First-principles data

Crystal; System; Functional; Remark; C 1s binding energy shift relative to C bonded to 3 H and one N in gas-phase TDMAH [eV]; Initial-state contribution to the C 1s core-level shift relative to C bonded to 3 H and N in gas-phase Hf(NMe2)4 [eV]; Final-state relaxation part of the C 1s chemical shift relative to C bonded to 3 H and one N in an isolated Hf(NMe2)4 molecule [eV]
amorphous InGaZnO4 with 6.9 OH per nm²; "C atom (in C6H18HfN3; bonded to 3 H and N; C-N 1.47 Å) of the adsorbed product of the step O-H* + Hf(NMe2)4 → O-Hf(NMe2)3* + HNMe2, coverage 0.86 per nm²"; r2SCAN ΔSCF on r2SCAN+rVV10 geometries; "not checked against measurements; one small patch, and a learned potential made the glass; the surface is metastable, as it has a lower form; the product may have lower forms"; -0.20; 0.69; -0.89